hydrogen-passivated germanium (110) surface, neutral N atom on Ge's site, 1.36 nm² slab cell / r²SCAN+rVV10 (remark: this method missed its lab check) / segregation energy from the sixth atomic layer to the top atomic layer (negative if favourable) -1.54 eV / segregation energy from the sixth atomic layer to the second atomic layer (negative if favourable) -0.41 eV / segregation energy from the sixth atomic layer to the third atomic layer (negative if favourable) -0.07 eV / segregation energy from the sixth atomic layer to the fourth atomic layer (negative if favourable) -0.04 eV / segregation energy from the sixth atomic layer to the top atomic layer, with that site's H gone to the gas as ½ H2 (negative if favourable) -1.64 eV
bare InN(101̄0) surface, neutral Sc atom on In's site, 1.61 nm² slab cell / r²SCAN+rVV10 (remark: this method missed its lab check) / segregation energy from the sixth atomic layer to the top atomic layer (negative if favourable) 0.01 eV / segregation energy from the sixth atomic layer to the second atomic layer (negative if favourable) -0.16 eV / segregation energy from the sixth atomic layer to the third atomic layer (negative if favourable) 0.05 eV / segregation energy from the sixth atomic layer to the fourth atomic layer (negative if favourable) 0.02 eV
clean InN(10-10), neutral Be atom on In's site, 1.61 nm² cell / rev-vdW-DF2//r²SCAN+rVV10 (remark: r2SCAN+rVV10 missed its lab check; may include the trapping of the dopant's carrier) / segregation energy from the sixth atomic layer to the top atomic layer (negative if favourable) -1.48 eV / segregation energy from the sixth atomic layer to the second atomic layer (negative if favourable) -0.53 eV / segregation energy from the sixth atomic layer to the third atomic layer (negative if favourable) -0.23 eV / segregation energy from the sixth atomic layer to the fourth atomic layer (negative if favourable) 0.00 eV
clean GaAs(110), strained by +3.0% in its plane, neutral In atom on Ga's site, 1.44 nm² cell / ωB97M-V//r²SCAN+rVV10 (remark: r2SCAN+rVV10 missed its lab check) / segregation energy from the sixth atomic layer to the top atomic layer (negative if favourable) -0.08 eV / segregation energy from the sixth atomic layer to the second atomic layer (negative if favourable) -0.04 eV / segregation energy from the sixth atomic layer to the third atomic layer (negative if favourable) -0.03 eV / segregation energy from the sixth atomic layer to the fourth atomic layer (negative if favourable) 0.01 eV
chlorine-passivated germanium (110) surface, neutral Al atom on Ge's site, 1.36 nm² slab cell / RPBE//r²SCAN+rVV10 (remark: r2SCAN+rVV10 missed its lab check; includes the strain of a crowded layer) / segregation energy from the sixth atomic layer to the top atomic layer (negative if favourable) -0.80 eV / segregation energy from the sixth atomic layer to the second atomic layer (negative if favourable) -0.07 eV / segregation energy from the sixth atomic layer to the third atomic layer (negative if favourable) -0.09 eV / segregation energy from the sixth atomic layer to the fourth atomic layer (negative if favourable) -0.11 eV
bare GaSb(110) surface, neutral Si atom on Ga's site, 1.58 nm² slab cell / RPBE//r²SCAN+rVV10 (remark: r2SCAN+rVV10 missed its lab check) / segregation energy from the sixth atomic layer to the top atomic layer (negative if favourable) -0.33 eV / segregation energy from the sixth atomic layer to the second atomic layer (negative if favourable) -0.06 eV / segregation energy from the sixth atomic layer to the third atomic layer (negative if favourable) -0.12 eV / segregation energy from the sixth atomic layer to the fourth atomic layer (negative if favourable) 0.09 eV